First-principles data

| compound | space group | method | remark | ΔE_mix vs. R3m InSbSeTe2 and R3m GaSbSeTe2 [meV per atom] |
|---|---|---|---|---|
| ordered In0.5Ga0.5SbSeTe2 | Pm | vdW-DF3-opt1 | doubtful: it includes the strain energy of another functional's geometry | 7.682 |